Computed values

compound; symmetry; system; method; remark; isotropic hf interaction constant a of ⁶⁹Ga [MHz]; Ga-69 dipolar hyperfine constant A_dip (A∥ = A_iso + 2A_dip) [MHz]
alpha-gallium nitride; -; interstitial iridium atom, charge +2, spin 1/2, about Cs symmetry, nucleus: Ga with 3 N at 1.86 to 2.08 Å and 1 Ir at 2.33 Å, 2.33 Å from the atom with the most spin, mean of 2 alike; PBEsol on HSE06 geometries; "this charge is never the stable one; the isotropic part lacks core polarization"; -9.83; 2.54
β-Ga2O3; C2/m; Li on Ga's site next to Si on Ga's site, charge 0, spin 1/2, on the Ga site with 4 O at a mean 1.84 Å and the Ga site with 4 O at a mean 1.84 Å, about C1 symmetry, nucleus: Ga with 4 O at 1.81 to 1.89 Å, 1.89 Å from the atom with the most spin; r2SCAN on HSE06 geometries; "the isotropic part lacks core polarization; in a test radical the isotropic part was over 25% off the all-electron value"; -83.5; 1.49
zinc-blende GaAs; F-43m; Be on Ga's site next to a vacancy of As, charge +1, spin 1/2, about Cs symmetry, nucleus: Ga with 4 As at 2.45 to 2.48 Å, 4.04 Å from the atom with the most spin, mean of 2 alike; HSE06; "this charge is never the stable one; the isotropic part lacks core polarization"; 60.3; 4.34